Computed values

| crystal | symmetry | method | formation energy [eV/atom] |
|---|---|---|---|
| Li8Ba2BiSb3 | Pm | PET-OMAD-S+D3(BJ) (machine-learned potential) | -0.80 |